T2-MgAl2C2, point defect B(C)
functional: HSE06 hybrid DFT
(1+/0) donor level above the valence band: 0.18 eV
(1+/0) donor level below the conduction band: 2.32 eV
(0/1-) acceptor level above the valence band: 0.46 eV
(0/1-) acceptor level below the conduction band: 2.04 eV

YFe2B2 (I4/mmm), neutral Y vacancy, Y-rich
functional: r2SCAN meta-GGA
formation energy before relaxation: 4.90 eV
change in total magnetic moment: 0.9 μB

2H-aluminium nitride, (O(N)–N(i)) defect complex
functional: HSE06 hybrid DFT
remark: O_N–N_i(+3) is lower with its parts further apart; the host may rearrange around O_N–N_i(+3)
net magnetic moment of the defect with charge +3: 1 μB

RuAl2 (Fddd), Si on Al's site
functional: r2SCAN with HSE06 band edges
(1+/0) donor level above the valence band: 0.58 eV
(1+/0) donor level below the conduction band: 0.01 eV

Pr2Ni2Sn (Immm, no. 71), (101) facet, top layer a half layer of Sn, then Pr
functional: r2SCAN meta-GGA
mean in-plane tensile surface stress: 1.5 N/m

LiSi2N3 (Cmc21, no. 36), small electron polaron
functional: r2SCAN meta-GGA
self-trapping energy: 0.60 eV
depth of the level below the bottom of the conduction band: 2.77 eV
structural distortion energy ΔE_dist: 2.17 eV
barrier height for site-to-site hopping: 0.60 eV

LaS2 (Pnma), Se on S's site, site 4c at 0.1 0.25 0.66, in the growth that favours it most
functional: r2SCAN with HSE06 band edges
formation energy at the VBM for charge state +2: 0.80 eV
formation energy at the VBM for charge state +1: 0.38 eV
formation energy at the VBM for charge state 0: 0.06 eV

wurtzite cuprous hydride, (21-30) facet, top layer CuH, then CuH, from the bulk band edges
functional: r2SCAN meta-GGA
CBM depth below vacuum: 3.8 eV

ordered Sc0.25Ga0.75N (Cm, no. 8), point defect v(Ga)^×, site 2a at 0.75 0 0.42, Ga-rich
functional: r2SCAN meta-GGA
defect formation enthalpy ΔHf: 7.1 eV

Rb2Cu(H2P2O7)2·2H2O (P-1, no. 2), (001) facet, top layer O, then H, from the bulk band edges
functional: HSE06 hybrid DFT
E_vac − E_VBM: 8.0 eV

Y2Mo1.75Ti0.25O7 (I41/a, no. 88), random solid solution
functional: r2SCAN+U
formation energy from the elements: -3.0 eV/atom

FeCoAl12 (Amm2, no. 38), point defect v(Co)^×, Co-rich
functional: r2SCAN meta-GGA
formation energy before relaxation: 2.63 eV
change in total magnetic moment: 0.0 μB

SrSnSi3O9 (P-6c2), (0001) surface, ending in half a plane of SrSn over 3 O, from the bulk band edges
functional: HSE06 hybrid DFT
CBM depth below vacuum: 1.7 eV

Zr5Ge4 (P41212, no. 92), (001) facet, top layer Zr, then Zr and Ge
functional: r2SCAN meta-GGA
work function: 3.3 eV

Ga2V3O8 (Cmce), (021) surface, ending in V over 2 Ga
functional: r2SCAN meta-GGA
work function: 4.1 eV

La3BO3N2 (Pnma), La vacancy, site 4c at 0.13 0.25 0.73, in the growth that favours it most
functional: r2SCAN with HSE06 band edges
formation energy at the VBM for charge state +3: 3.55 eV
formation energy at the VBM for charge state +2: 4.87 eV
formation energy at the VBM for charge state +1: 6.15 eV
formation energy at the VBM for charge state -1: 7.63 eV
formation energy at the VBM for charge state -2: 8.18 eV
formation energy at the VBM for charge state -3: 9.27 eV

vanadium(IV) oxide (Pbca, no. 61), (001) facet, top layer O, then O and V
functional: r2SCAN meta-GGA
outward relaxation of surface O atoms relative to the slab center: 0.30 Å

GeIrTe4 (C2/m, no. 12)
functional: r2SCAN+rVV10
work function of the layer: 5.22 eV
overall nucleus-to-nucleus thickness of the 2D sheet: 3.24 Å
interlayer distance in the bulk crystal: 5.55 Å
minimum interatomic separation between neighbouring layers: 3.37 Å

TlEuMo2O8 (P4/nnc, no. 126), (201) facet, top layer O (out of Mo2O2), then Tl (out of TlEu), O, a half layer of Mo2O2, O, O, Eu (out of TlEu), O, O, O, Mo2O (out of Mo2O2) and O
functional: r2SCAN meta-GGA
γ_surf: 0.4 J/m^2

Y2OS2 (P21/c, no. 14), point defect v(Y), site 4e at 0.08 0.14 0.32, in the growth that favours it most
functional: r2SCAN with HSE06 band edges
remark: further charges may be stable
defect formation energy with EF halfway between the VBM and CBM: 1.79 eV

Pt0.25Sn0.75O2 (P42/mnm, no. 136), random solid solution
functional: r2SCAN meta-GGA
formation energy from the elements: -1.5 eV/atom

Ag2TeO3 (P21/c), (100) surface, ending in Ag2O over TeO, from the bulk band edges
functional: r2SCAN meta-GGA
CBM depth below vacuum: 3.2 eV

Mo2Se3S (P3m1), Re on Mo's site, site 1b at 1/3 2/3 0.49, in the growth that favours it most
functional: r2SCAN+rVV10 with HSE06 band edges
remark: further charges may be stable
defect formation energy with EF halfway between the VBM and CBM: 0.47 eV

Ca2Hf7O16 (R-3), V on Hf's site, site 3a at 0 0 0
functional: r2SCAN with HSE06 band edges
remark: further charges may be stable
ZPL for capture of a valence-band hole (initial charge state -1): 3.23 eV
reorganization energy for hole capture by the q = -1 defect: 0.96 eV
mean phonon energy ħω for hole capture at q = -1: 77 meV
Huang–Rhys factor (lower bound) for hole capture in the -1 charge state: 12.6
classical barrier height Eb for nonradiative h⁺ capture at q = -1: 1.34 eV
emission peak energy for radiative hole capture in charge state -1: 2.27 eV

Li4TaNb3O12 (R3, no. 146), point defect v(Nb), site 3a at 0 0 0.86
functional: HSE06 hybrid DFT
remark: further charges may be stable
(3+/2+) triple donor level above the valence band: 0.76 eV
(3+/2+) triple donor level below the conduction band: 4.35 eV
(2+/0) transition level above the valence band: 1.48 eV
(2+/0) transition level below the conduction band: 3.64 eV
(0/5-) transition level above the valence band: 2.42 eV
(0/5-) transition level below the conduction band: 2.69 eV

cubic perovskite strontium ferrate(IV) (Pm-3m, no. 221), (110) facet, top layer a half layer of O, then SrFeO
functional: r2SCAN meta-GGA
work function: 5.8 eV

orthorhombic calcium metatantalate, (201) facet, top layer 2 O, then 2 O and Ca, from the bulk band edges
functional: r2SCAN meta-GGA
CBM depth below vacuum: 2.7 eV

monoclinic zirconium(IV) oxide, (Al(Zr)–Ca(Zr)) defect complex
functional: HSE06 hybrid DFT
remark: the host may rearrange around Al_Zr–Ca_Zr(-1)
net magnetic moment of the defect with charge -1: 0 μB

disilver tungstate (Pnnm, no. 58), point defect v(O), site 8h at 0.19 0.42 0.26
functional: r2SCAN with HSE06 band edges
remark: further charges may be stable
ZPL for capture of a valence-band hole (initial charge state 0): 1.50 eV
reorganization energy for hole capture by the q = 0 defect: 0.72 eV
mean phonon energy ħω for hole capture at q = 0: 32 meV
classical barrier height Eb for nonradiative h⁺ capture at q = 0: 0.21 eV
emission peak energy for radiative hole capture in charge state 0: 0.77 eV
photoluminescence linewidth at room temperature for recombination of a valence-band hole with the defect in charge state 0: 0.48 eV

Ba2GeAs2 (P21/c, no. 14), point defect Se(As), site 4e at 0.24 0.6 0.66, in the growth that favours it most
functional: r2SCAN+rVV10 with HSE06 band edges
remark: further charges may be stable
formation energy at the VBM for charge state +1: 0.71 eV
formation energy at the VBM for charge state -1: 2.03 eV

SrAu3Ga4 (P4/mmm), (100) surface, ending in Au2Ga2 over SrAuGa2 and, on the other side, ending in SrAuGa2 over Au2Ga2
functional: r2SCAN meta-GGA
surface energy averaged over both terminations: 0.84 J/m^2
mean tensile surface stress averaged over in-plane directions: 1.5 N/m

1T-HfSe2 (P-3m1), Al on Hf's site
functional: DD-RSH-CAM
(0/1-) acceptor level above the valence band: 0.01 eV
(0/1-) acceptor level below the conduction band: 1.24 eV